formula	symmetry	system	method	remark	result
a-InGaZnO4 at a low density of 5.53 g/cm³	-	Zn atom (bonded to 5 O; 2.91 Å from the defect) at interstitial H (charge -1; as a hydroxyl; nearest metals Zn at 2.3 Å, In at 2.6 Å, Zn at 2.9 Å, In at 2.9 Å and Ga at 2.9 Å)	r2SCAN	not checked against measurements; a learned potential made the glass; metals trap two of the electrons, and in HSE06 such forms are almost never as stable as charge +1; without the cell's charged background, about 0.2 eV higher per unit of positive charge; with the core hole its sign may differ	initial-state Zn 1s binding-energy shift (relative to its element's mean in the defect-free film) -0.13 eV; initial-state Zn 1s binding-energy shift (relative to the same atom without the defect) 0.03 eV
reaction Ru(C6H6)(chd)* → Ru(cyclo[CH2CHCHCHCHCH])(C6H6)* + H* on Ru(0001) precovered with 1.3 chd per nm²	-	1.59 nm² cell, chd: 1,3-cyclohexadiene	harmonic transition-state theory on r2SCAN+rVV10//rev-vdW-DF2	the same calculation in rev-vdW-DF2 missed its lab check on clean surfaces' barriers; the search may have missed a lower arrangement of the layer; may be too fast, as any rise to the separated fragments isn't counted	log10 of the forward rate constant in s⁻¹ (200 °C) 2.7; log10 of the forward rate constant in s⁻¹ (300 °C) 4.5; log10 of the forward rate constant in s⁻¹ (400 °C) 5.7
wurtzite AlN with 4.17% Fe on the cation sublattice	-	stress-free, one quasi-random Al46Fe2N48 cell	PBEsol	the same calculation in r2SCAN+rVV10 missed its lab check	optical permittivity perpendicular to c 4.80; optical permittivity along c 5.07
Heusler LiAg2In	Fm-3m	r2SCAN structure	r2SCAN + spin-orbit coupling + Boltzmann transport with a constant mean free path	the same calculation in r2SCAN missed its lab check	apparent carrier density from the size of the mean Hall coefficient at 295 K 9.63 ×10²² cm⁻³; Hall mobility at 295 K per nm of mean free path 0.679 cm²/(V s)
reaction MoO2Cl2(g) + 2/3 NH3(g) → Mo(s) + 1/3 N2(g) + O2(g) + 2 HCl(g)	-	-	ωB97M-V with measured sublimation enthalpies	this method missed its lab check	reaction enthalpy at 298 K 4.13 eV
bare NiSi (010) substrate (Pnma axes, b < a, c)	-	surface Si atom (bonded to 4 Ni and Si, and to O of the adsorbate; 0.1 Å above the adsorbate-free surface's top heavy atom; one of 2 alike) beside reacted EtCOOH (split into C3H5O (on Ni and Si) and OH (on Si)), coverage 0.89 per nm²	r2SCAN+rVV10	the thin slab distorts; the surface is metastable, as it has a lower form; other products may be lower	shortest bond length Si-Ni 2.27 Å; longest bond length Si-Ni 2.38 Å; bond length Si-Si 2.59 Å; bond length Si-O (to the adsorbate) 1.65 Å
silanol-terminated SiO2 (α-cristobalite, (101) face) with 4.9 single ≡Si–OH sites per nm²	-	C atom (bonded to H, 2 C and Mg; one of 7 alike) of intact adsorbed MgCp2, coverage 0.61 per nm²	r2SCAN ΔSCF on r2SCAN+rVV10 geometries	not checked against measurements; partly dissociated, with a bond stretched by over 18%	core-level C 1s binding-energy shift (relative to C bonded to H, 2 C and Mg in gaseous MgCp2) -0.48 eV; initial-state part of the C 1s shift (relative to C bonded to H, 2 C and Mg in gaseous MgCp2) 0.20 eV; final-state (screening) part of the C 1s shift (relative to C bonded to H, 2 C and Mg in gaseous MgCp2) -0.68 eV
otherwise hydrogen-terminated Si(001) 2x1 surface with non-rebonded SB-type steps	-	reaction Si3H8(g) → Si2H5* + SiH3* (dissociative adsorption) at two neighbouring atoms of a step's edge (bare Si and bare Si), 4.73 nm² cell	transition-state theory on rev-vdW-DF2//r2SCAN+rVV10	r2SCAN+rVV10 missed its lab check on barriers; a spin crossing wasn't calculated	log10 of the rate constant of crossing the barrier in s⁻¹ (from the adsorbed state, 800 °C) 10.0; log10 of the rate constant of crossing the barrier in s⁻¹ (from the adsorbed state, 1000 °C) 10.3